Q: What does transition-state theory on HSE06-D3(BJ)//r2SCAN+rVV10 give for the etch step (*O)SiF3 + NH3(g) → *OH + SiF3(NH2)(g) (NH3 breaking the last Si-O back bond; once the site has reacted with 2 HF) on amorphous SiO₂ with a surface OH density of 4.1 nm⁻² (initial coordination shell of the reacting Si: 3 F at 1.56, 1.57 and 1.57 Å plus 1 O at 1.60 Å, scissile bond 1.60 Å, supercell area 1.45 nm²) (remark: r2SCAN+rVV10 missed its lab check on barriers; a higher saddle may lie on the way; one patch of a glass that a learned potential made; one site of one small amorphous model; the surface is metastable, as it has a lower form)?
A: The log10 of the elementary-step rate per free surface site in s⁻¹ from the gas at p = 1 Torr and T = 250 °C is -6.5, the log10 of the elementary-step rate per free surface site in s⁻¹ from the gas at p = 1 Torr and T = 600 °C is -3.2, the decadic logarithm of the barrier-crossing rate constant in s⁻¹ from the adsorbed state at 25 °C is -14.5, the decadic logarithm of the barrier-crossing rate constant in s⁻¹ from the adsorbed state at 250 °C is -2.6 and the decadic logarithm of the barrier-crossing rate constant in s⁻¹ from the adsorbed state at 600 °C is 3.7.

Task: estimate the ωB97M-V//ωB97X-D3(BJ) result for gaseous CF3CH=CHCF3 (name: (E)-1,1,1,4,4,4-hexafluoro-2-butene) (remark: not checked against measurements).
Answer: VDE (anion) 1.27 eV

Q: What does ωB97M-V//ωB97X-D3(BJ) give for gaseous HfMeCl2⁺ (cation of: dichloro(methyl)hafnium)?
A: The spin multiplicity of the ground state is 1.

Task: estimate the CCSD(T)//ωB97X-D3(BJ) result for gaseous AlH(SiMe3) (name: hydrido(trimethylsilyl)aluminium) (remark: not checked against measurements).
Answer: IE_v 6.80 eV, adiabatic ionization energy 6.06 eV, electron affinity E(optimized neutral) − E(optimized anion) 1.31 eV and VDE (anion) 1.68 eV

Task: estimate the r2SCAN+SOC + Boltzmann transport with a constant mean free path result for LaAl (Cmcm) (r2SCAN-relaxed structure, c < b < a) (remark: not checked against measurements).
Answer: transverse Lorentz-force magnetoresistance Δρ/ρ (mean over three axes, B × MFP = 100 T nm) 5.2 %, transverse Lorentz-force magnetoresistance Δρ/ρ (mean over three axes, B × MFP = 1000 T nm) 120 %, orbital Δρ/ρ (B ∥ I, three-axis average, Bℓ = 100 T nm) 1.6 % and orbital Δρ/ρ (B ∥ I, three-axis average, Bℓ = 1000 T nm) 22 %

Task: estimate the B2GP-PLYP-D3(BJ)//ωB97X-D3(BJ) result for the gas-phase dissociative electron attachment e⁻ + Si(NMe2)(OH) → Si(OH) + NMe2⁻ (remark: not checked against measurements).
Answer: thermochemical threshold at 0 K 3.55 eV

Q: What does rev-vdW-DF2 on r2SCAN+rVV10 geometries give for a lone Li atom on free-standing defective graphene with a two-atom vacancy (remark: the same calculation in r2SCAN+rVV10 missed its lab check)?
A: The depth of the deepest binding site below the free-atom energy (positive if bound) is 2.30 eV, the ΔE_TS for atom permeation, referenced to the gas-phase atom is -0.88 eV, the ΔE_min (ref. adatom on pristine sheet) is -0.99 eV and the E_TS for penetration vs. adatom on the pristine sheet is 0.43 eV.

Task: estimate the DD-PBE0 on HSE06 geometries result for N on O's site in rutile GeO2 (P42/mnm) (charge +2, spin 1/2, about C1 symmetry, nucleus: Ge with 5 O at 1.76 to 2.18 Å and 1 N at 1.86 Å, 1.86 Å from the atom with the most spin) (remark: this charge is never the stable one; the isotropic part lacks core polarization).
Answer: ⁷³Ge isotropic HF parameter a 15.1 MHz and ⁷³Ge anisotropic hf coupling A_aniso (A∥ = A_iso + 2A_aniso) 0.15 MHz